Simulation summary

We ran r2SCAN+rVV10 on P6422 TaSi2(10-11) on I4/m Ga2Te5(100) and found that its d<sub>min</sub> (film–substrate) is 2.61 angstrom and its potential step due to the interface dipole is -0.68 eV.

We ran r²SCAN on amorphous Mg0.8Sn0.2O1.2 on GaN (remark: a learned potential made the glass) and found that its density of the insulating layer is 3.963 g/cm^3 and its gate dielectric optical permittivity ε<sub>opt</sub> is 3.182.

We ran r2SCAN with HSE06 band edges on the crystalline Mo<sub>3</sub>TaN<sub>4</sub>/ZrO<sub>2</sub> interface (remark: a learned potential made the glass; doubtful) and found that its barrier height Φ<sub>Bp</sub> is 4.126 eV.

When a Ti<sub>2</sub>Ga contact on ZnO(0001) is calculated with r2SCAN with HSE06 band edges (remark: this method failed its lab check), the barrier height Φ<sub>Bn</sub> is -1.00 eV and the barrier height Φ<sub>Bp</sub> is 3.50 eV.